- ordered InP0.5Sb0.5 (space group No. 160): GGA-PBE formation energy per atom -0.12 eV/atom